Simulation summary

cubic TaV₃C₄ [Pm-3m, No. 221]
functional: r2SCAN
lowest Γ-point phonon frequency excluding acoustic modes (imaginary reported as negative): 190.9 cm-1

orthorhombic Cu₇Co [Pmmm, No. 47], on the lattice of Fe7Co
functional: PBE
average nearest-neighbor distance: 2.428 Å
average Cu-site bond length (12 nearest neighbors): 2.482 Å